B-Nb2O5 in C2/c, interstitial Fe
functional: r2SCAN with HSE06 band edges
remark: a lower state may be missing; less sure for a partly filled d or f shell; the host's gap is unsure
(+3/+2) defect level above the top of the valence band: 2.65 eV
(+3/+2) defect level below the bottom of the conduction band: 1.41 eV
(+2/+1) defect level above the top of the valence band: 3.41 eV
(+2/+1) defect level below the bottom of the conduction band: 0.65 eV
(+1/0) defect level above the top of the valence band: 3.72 eV
(+1/0) defect level below the bottom of the conduction band: 0.34 eV

zircon-type HfSiO4, La_Hf-Ti_Hf associate, in its lowest form at each charge
functional: DD-r2SCAN
remark: not checked against measurements
(+1/0) defect level above the top of the valence band: 0.95 eV
pressure coefficient of ε(+1/0) − E_V: -6 meV/GPa
d(E_C − E_T)/dp, +1/0 level: 30 meV/GPa

luzonite Ga0.75Al0.25As, Cr_Al, an ordered alloy
functional: HSE06
remark: less sure for a partly filled d or f shell; this method missed its lab check
(+1/0) defect level above the top of the valence band: 0.20 eV
(+1/0) defect level below the bottom of the conduction band: 1.48 eV
(0/−1) defect level above the top of the valence band: 0.74 eV
(0/−1) defect level below the bottom of the conduction band: 0.93 eV

wurtzite CdSe in P63mc, Pd_Cd
functional: HSE06
remark: spin-orbit coupling matters here, and is left out; less sure for a partly filled d or f shell
(+1/0) defect level above the top of the valence band: 0.28 eV
(+1/0) defect level below the bottom of the conduction band: 1.30 eV
(0/−1) defect level above the top of the valence band: 1.18 eV
(0/−1) defect level below the bottom of the conduction band: 0.40 eV